DFT results

According to r2SCAN+rVV10, the P21/m ZrTe3(10-1)/R-3m Bi2Te3(0001) interface (remark: this method failed a lab check: work of separation) has a work of separation of 0.304 J/m².
At the r2SCAN+rVV10 with HSE06 band edges level, a film of F-43m GaP(100) on Fm-3m LaN(100), coincidence cell 2 shows a valence offset (film less substrate) of 0.706 eV and a conduction offset (film less substrate) of 2.28 eV.